DFT results

At the DFT (PBEsol) level, the band of the symmetric C-H stretch of CH3 bonded to C (4 modes per cell) at the reacting site after the step Hf(NEtMe)4 → Hf(NEtMe)3* + NEtMe* on clean Si(100)-p(2×2) with buckled dimers (1.2 nm² cell) (remark: the product may have lower forms) shows an intensity-weighted ⟨ν̃_harm⟩ of 2932 cm^-1.
According to DFT (PBEsol), the band of the C-C stretch of CH bonded to two C and Hf (mixed with the skeletal bend at Hf bonded to five C, N and two O; the lower in wavenumber of 2 such; one mode per cell) at the reacting site after the step O-H* + O-Hf(C5H5)(NMe2)2* → (O)2Hf(C5H5)(NMe2)* + HNMe2 (earlier: HfCp(NMe2)3 binds at O-H and loses NMe2 as HNMe2) on a-SiO2 (4.1 OH/nm²) (1.5 nm² cell) (remark: such values missed their lab check in r2SCAN+rVV10; one small patch, and a learned potential made the glass; the product may have lower forms) has a harmonic wavenumber of 1134 cm^-1.